Within PBE, Ir2CaBaO6 in P4/mmm (P = 3 GPa) is found to have a volume of 12.7 Å³ per atom.